First-principles data

Task: estimate the r2SCAN result for GaSi2 (Cmmm).
Answer: average volume per atom 19.5 A^3/atom

Task: estimate the r2SCAN result for BaLa2O4 (#227).
Answer: average volume per atom 20.6 A^3/atom